First-principles data

TASK on r2SCAN+rVV10 geometries run on wurtzite Al0.67Sc0.33N(0001) film sandwiched between Ti-terminated TiN(111) electrodes under short-circuit conditions, 8 cation planes thick, ordered alloy with zigzag chains of the rarer cation, rock-salt TiN strained to fit the film, abrupt single-domain model, with 1 N removed and 1 O added for each outermost cation at its top interface, polarized away from the top interface (remark: not checked against measurements; the electrode is strained by up to 5.6%) finished: out-of-plane electric field in the film (negative if it opposes the polarization) = 4.1 MV/cm
PBEsol on r2SCAN+rVV10 geometries run on short-circuited Ir(111)/Hf0.5Zr0.5O2(111)/Ir(111) capacitor with the film in the ferroelectric Pca2_1 phase, 6 cation planes thick, ordered alloy, fcc Ir strained to fit the film, abrupt single-domain model, polarization counted from cubic fluorite, with 1/2 O added and 1/2 H added for each outermost cation at its top interface, polarized toward the top interface (remark: not checked against measurements) finished: out-of-plane electric field in the film (negative if it opposes the polarization) = 4.2 MV/cm
RPBE on r2SCAN+rVV10 geometries run on wurtzite Al0.86Sc0.14N(0001) capacitor with W-terminated WN(0001) electrodes under short-circuit boundary conditions, film thickness: 8 cation planes, alloy order: zigzag minority-cation chains, electrodes: NiAs-type WN strained to the film, interfaces: abrupt, single domain (remark: not checked against measurements) finished: out-of-plane electric field in the film (negative if it opposes the polarization) = 4.2 MV/cm
r2SCAN+rVV10 run on wurtzite AlN(0001) film sandwiched between Ti-terminated TiN(111) electrodes under short-circuit conditions, 8 cation planes thick, rock-salt TiN strained to fit the film, abrupt single-domain model, with 2/3 N added for each outermost cation at its top interface, polarized away from the top interface (remark: not checked against measurements; an electrode reconstructed) finished: out-of-plane electric field in the film (negative if it opposes the polarization) = -3.5 MV/cm
RPBE on r2SCAN+rVV10 geometries run on short-circuited metal-insulator-metal stack (metal: Mo(110), insulator: wurtzite Al0.67Sc0.33N(0001)), 8 cation planes thick, ordered alloy with zigzag chains of the rarer cation, bcc Mo strained to fit the film, single domain, with In in place of all the outermost cations at its top interface, polarized toward the top interface (remark: not checked against measurements; an interface reacted) finished: out-of-plane electric field in the film (negative if it opposes the polarization) = 1.1 MV/cm
LDA on r2SCAN+rVV10 geometries run on shorted MIM structure with VN(001) plates and a (001)-oriented P4mm KNbO3 insulator, 17 cation planes thick, ending in KO, rock-salt VN strained to fit the film, started as one domain, polarity named as it started (remark: not checked against measurements; the film split into two opposed domains, so its polarization and field are only means; carriers spilled into the film in r2SCAN+rVV10, so barriers and fields reflect a pinned band edge, not the interface; rough, as the potential in the film isn't linear) finished: out-of-plane electric field in the film (negative if it opposes the polarization) = -0.1 MV/cm
PBEsol on r2SCAN+rVV10 geometries run on a shorted capacitor of polar (Pca21) Hf0.5Zr0.5O2 (001) between O-ended IrO2(100) electrodes, 8 cation planes thick, ordered alloy, rutile IrO2 strained to fit the film, abrupt single-domain model, polarization counted from cubic fluorite, with 1/2 N added for each outermost cation at its top interface, polarized toward the top interface (remark: not checked against measurements) finished: out-of-plane electric field in the film (negative if it opposes the polarization) = -4.1 MV/cm
RPBE on r2SCAN+rVV10 geometries run on short-circuited metal-insulator-metal stack (metal: Al(111), insulator: wurtzite Al0.86B0.14N(0001)), single-domain film of 8 cation layers, minority cations ordered in zigzag chains, sharp interfaces, fcc Al electrodes strained to the film lattice (remark: not checked against measurements; the electrode is strained by up to 5.2%; an electrode reconstructed) finished: out-of-plane electric field in the film (negative if it opposes the polarization) = 0.2 MV/cm
RPBE on r2SCAN+rVV10 geometries run on a shorted capacitor of tetragonal (P4mm) PbZr0.5Ti0.5O3 (001) between Pd(001) electrodes, 16 cation planes thick, ending in (Zr,Ti)O2 below and PbO above, ordered alloy, fcc Pd strained to fit the film, single domain, polarized toward the top interface (remark: not checked against measurements; sensitive to the k-mesh; sensitive to spin) finished: out-of-plane electric field in the film (negative if it opposes the polarization) = 0.7 MV/cm
LDA on r2SCAN+rVV10 geometries run on TiN/o-Hf0.5Zr0.5O2/TiN stack in short circuit ((001)-oriented Pca2_1 film, Ti-terminated (111) electrodes), 8 cation planes thick, ordered alloy, rock-salt TiN strained to fit the film, abrupt single-domain model, polarization counted from cubic fluorite, with 1/2 O added and 1/2 H added for each outermost cation at its top interface, polarized toward the top interface (remark: not checked against measurements) finished: out-of-plane electric field in the film (negative if it opposes the polarization) = 0.8 MV/cm
TASK on r2SCAN+rVV10 geometries run on Ir(001) top electrode / P4mm PbTiO3(001) / SrO-terminated SrRuO3(001) bottom electrode stack under short-circuit conditions, film of 17 cation planes, TiO2-terminated on both sides, cubic SrRuO3 perovskite and fcc iridium adopting the film's in-plane lattice, abrupt single-domain model, polarized away from the top interface (remark: not checked against measurements; carriers spilled into the film in r2SCAN+rVV10, so barriers and fields reflect a pinned band edge, not the interface) finished: out-of-plane electric field in the film (negative if it opposes the polarization) = -3.4 MV/cm
PBEsol on r2SCAN+rVV10 geometries run on short-circuited Pt(111)/Hf0.5Zr0.5O2(111)/Pt(111) capacitor with the film in the ferroelectric Pca2_1 phase, 6 cation planes thick, ordered alloy, fcc Pt strained to fit the film, abrupt single-domain model, polarization counted from cubic fluorite, with 1/2 O removed and 1/2 N added for each outermost cation at its top interface, polarized toward the top interface (remark: not checked against measurements; an electrode reconstructed) finished: out-of-plane electric field in the film (negative if it opposes the polarization) = -1.2 MV/cm
RPBE on r2SCAN+rVV10 geometries run on short-circuited metal-ferroelectric-metal capacitor with (001)-oriented Pca21 Hf0.5Zr0.5O2 and CoSi2(110) electrodes, thickness 8 cation planes, ordered alloy, CoSi2 (fluorite structure) strained to the film, abrupt single-domain model, P relative to cubic fluorite (remark: not checked against measurements) finished: out-of-plane electric field in the film (negative if it opposes the polarization) = 2.4 MV/cm
TASK on r2SCAN+rVV10 geometries run on a shorted capacitor of wurtzite Al0.67Sc0.33N (0001) on Pt(111) and under W(110), 8 cation planes thick, ordered alloy with zigzag chains of the rarer cation, fcc Pt and bcc W strained to fit the film, abrupt single-domain model, polarized away from the top interface (remark: not checked against measurements; an electrode reconstructed) finished: out-of-plane electric field in the film (negative if it opposes the polarization) = 7.7 MV/cm
RPBE on r2SCAN+rVV10 geometries run on short-circuited metal-insulator-metal stack (metal: Pt(111), insulator: wurtzite AlN(0001)), 8 cation planes thick, fcc Pt strained to fit the film, abrupt single-domain model, with 1/3 N removed for each outermost cation at its top interface, polarized away from the top interface (remark: not checked against measurements; an electrode reconstructed) finished: out-of-plane electric field in the film (negative if it opposes the polarization) = 2.8 MV/cm
RPBE on r2SCAN+rVV10 geometries run on short-circuited Al(001)/PbZr0.5Ti0.5O3(001)/Al(001) capacitor with a tetragonal P4mm film, 16 cation planes thick, ending in (Zr,Ti)O2 below and PbO above, ordered alloy, fcc Al strained to fit the film, abrupt single-domain model, polarized away from the top interface (remark: not checked against measurements) finished: out-of-plane electric field in the film (negative if it opposes the polarization) = -1.8 MV/cm
r2SCAN+rVV10 run on wurtzite Al0.86B0.14N(0001) film sandwiched between N-terminated TaN(111) electrodes under short-circuit conditions, single-domain film of 8 cation layers, zigzag-chain ordering of the minority cation, NaCl-type TaN coherently strained to the film (remark: not checked against measurements; an electrode reconstructed; an interface reacted) finished: out-of-plane electric field in the film (negative if it opposes the polarization) = 4.2 MV/cm
PBEsol on r2SCAN+rVV10 geometries run on Pt(001) top electrode / P4mm BaTiO3(001) / SrO-terminated SrRuO3(001) bottom electrode stack under short-circuit conditions, film of 17 cation planes, TiO2-terminated on both sides, cubic SrRuO3 perovskite and fcc platinum adopting the film's in-plane lattice, abrupt single-domain model, polarized away from the top interface (remark: not checked against measurements; sensitive to spin; a band edge is near the Fermi level in r2SCAN+rVV10, so carriers may spill into the film) finished: out-of-plane electric field in the film (negative if it opposes the polarization) = -0.8 MV/cm
RPBE on r2SCAN+rVV10 geometries run on TiN/o-ZrO2/TiN stack in short circuit ((001)-oriented Pca2_1 film, Ti-terminated (111) electrodes), 8 cation planes thick, rock-salt TiN strained to fit the film, abrupt single-domain model, polarization counted from cubic fluorite, with 1/2 H added for each outermost cation at its top interface, polarized toward the top interface (remark: not checked against measurements) finished: out-of-plane electric field in the film (negative if it opposes the polarization) = -1.4 MV/cm
RPBE on r2SCAN+rVV10 geometries run on wurtzite Zn0.67Mg0.33O(0001) film sandwiched between Al-terminated IrAl(001) electrodes under short-circuit conditions, 8 cation planes thick, ordered alloy with zigzag chains of the rarer cation, CsCl-type IrAl strained to fit the film, single domain (remark: not checked against measurements; the electrode is strained by up to 6.2%; an interface reacted; a band edge is near the Fermi level in r2SCAN+rVV10, so carriers may spill into the film) finished: out-of-plane electric field in the film (negative if it opposes the polarization) = 3.2 MV/cm
PBEsol on r2SCAN+rVV10 geometries run on short-circuited metal-insulator-metal stack (metal: Pd(111), insulator: wurtzite Zn0.67Mg0.33O(0001)), single-domain film of 8 cation layers, minority cations ordered in zigzag chains, sharp interfaces, fcc Pd electrodes strained to the film lattice (remark: not checked against measurements; sensitive to spin) finished: out-of-plane electric field in the film (negative if it opposes the polarization) = 1.1 MV/cm
RPBE on r2SCAN+rVV10 geometries run on Ru/o-ZrO2/Ru stack in short circuit ((111)-oriented Pca2_1 film, (0001)-oriented metal), 6 cation planes thick, hcp Ru strained to fit the film, abrupt single-domain model, polarization counted from cubic fluorite, with 1/2 O added and 1/2 H added for each outermost cation at its top interface, polarized toward the top interface (remark: not checked against measurements) finished: out-of-plane electric field in the film (negative if it opposes the polarization) = 3.7 MV/cm
RPBE on r2SCAN+rVV10 geometries run on (001)-oriented tetragonal PbTiO3 film (P4mm) sandwiched between shorted oxygen-terminated IrO2(110) electrodes, 11 cation planes thick, ending in TiO2, rutile IrO2 strained to fit the film, abrupt single-domain model (remark: not checked against measurements; an electrode reconstructed; a band edge is near the Fermi level in r2SCAN+rVV10, so carriers may spill into the film) finished: out-of-plane electric field in the film (negative if it opposes the polarization) = -2.2 MV/cm
TASK on r2SCAN+rVV10 geometries run on W/o-Hf0.5Zr0.5O2/W stack in short circuit ((001)-oriented Pca2_1 film, (110)-oriented metal), film thickness 8 cation layers, ordered cations, bcc W constrained to the film's in-plane lattice, abrupt junctions, one domain, P vs. cubic fluorite, top interface fully Sc-substituted in its last cation plane and deficient by 1/2 O per cation of that plane, P toward the bottom electrode (remark: not checked against measurements) finished: out-of-plane electric field in the film (negative if it opposes the polarization) = -2.0 MV/cm
LDA on r2SCAN+rVV10 geometries run on shorted metal/Al0.75Y0.25N/metal structure ((0001)-oriented wurtzite film, Hf(0001) electrodes), single-domain film 8 cation planes thick, less abundant cation ordered in zigzag chains, hexagonal close-packed hafnium strained to match the film (remark: not checked against measurements; the electrode is strained by up to 5.0%; an interface reacted; a band edge may be pinned at the Fermi level) finished: out-of-plane electric field in the film (negative if it opposes the polarization) = 3.1 MV/cm
RPBE on r2SCAN+rVV10 geometries run on shorted metal/AlN/metal structure ((0001)-oriented wurtzite film, Ru(0001) electrodes), 8 cation planes thick, hcp Ru strained to fit the film, abrupt single-domain model, with 1/3 N removed for each outermost cation at its top interface, polarized toward the top interface (remark: not checked against measurements; a band edge may be pinned at the Fermi level) finished: out-of-plane electric field in the film (negative if it opposes the polarization) = -13.0 MV/cm
RPBE on r2SCAN+rVV10 geometries run on wurtzite Ga0.67Sc0.33N(0001) film sandwiched between Ru-terminated RuAl(001) electrodes under short-circuit conditions, 8 cation planes thick, ordered alloy with zigzag chains of the rarer cation, CsCl-type RuAl strained to fit the film, single domain (remark: not checked against measurements; an interface reacted) finished: out-of-plane electric field in the film (negative if it opposes the polarization) = -2.9 MV/cm
PBEsol on r2SCAN+rVV10 geometries run on short-circuited metal-insulator-metal stack (metal: W(110), insulator: wurtzite Al0.75Y0.25N(0001)), film 8 cation planes thick with zigzag-chain ordering of the minority cation, bcc W electrode strained to the film's in-plane lattice, monodomain (remark: not checked against measurements; the electrode is strained by up to 5.4%; an interface reacted) finished: out-of-plane electric field in the film (negative if it opposes the polarization) = 4.3 MV/cm
TASK on r2SCAN+rVV10 geometries run on a shorted capacitor of tetragonal (P4mm) PbTiO3 (001) between Au(001) electrodes, 16 cation planes thick, ending in TiO2 below and PbO above, fcc Au strained to fit the film, abrupt single-domain model, polarized toward the top interface (remark: not checked against measurements; the electrode is strained by up to 5.7%) finished: out-of-plane electric field in the film (negative if it opposes the polarization) = -3.3 MV/cm
LDA on r2SCAN+rVV10 geometries run on a shorted capacitor of polar (Pca21) Hf0.5Zr0.5O2 (111) between Rh(111) electrodes, 6 cation planes thick, ordered alloy, fcc Rh strained to fit the film, abrupt single-domain model, polarization counted from cubic fluorite, with 1/2 O removed for each outermost cation at its top interface, polarized toward the top interface (remark: not checked against measurements) finished: out-of-plane electric field in the film (negative if it opposes the polarization) = -0.8 MV/cm
PBEsol on r2SCAN+rVV10 geometries run on a shorted capacitor of wurtzite Al0.67Sc0.33N (0001) between Pd(001) electrodes, 8 cation planes thick, ordered alloy with zigzag chains of the rarer cation, fcc Pd strained to fit the film, abrupt single-domain model (remark: not checked against measurements; the electrode is strained by up to 6.7%; an electrode reconstructed) finished: out-of-plane electric field in the film (negative if it opposes the polarization) = -2.9 MV/cm
TASK on r2SCAN+rVV10 geometries run on short-circuited Al(001)/PbTiO3(001)/Al(001) capacitor with a tetragonal P4mm film, thickness 16 cation planes, TiO2 at the lower interface and PbO at the upper, fcc Al at the film's in-plane lattice constant, abrupt interfaces, one domain, P↑ pointing at the top interface (remark: not checked against measurements; carriers spilled into the film in r2SCAN+rVV10, so barriers and fields reflect a pinned band edge, not the interface) finished: out-of-plane electric field in the film (negative if it opposes the polarization) = 1.9 MV/cm